Computed values

| compound | theory | remark | adatom energy at the step bottom relative to the terrace [eV] |
|---|---|---|---|
| single Zr atom adsorbed at a close-packed step of Cu(100) | DFT (PBEsol) | the adatom is metastable, as it's lower once it enters or rearranges the surface | -0.903 |
| isolated Pd adatom at the B-type step (triangular microfacet) on Hf(0001) | RPBE | the program warned about an electronic state | -0.192 |
| isolated Mn adatom at the A-type step (square microfacet) of Zn(0001) | r²SCAN+rVV10 | the adatom is metastable, as it's lower once it enters or rearranges the surface | -0.986 |
| isolated Al adatom at the A-type step (square microfacet) of Mg(0001) | r²SCAN+rVV10 | the adatom is metastable, as it's lower once it enters or rearranges the surface | -1.095 |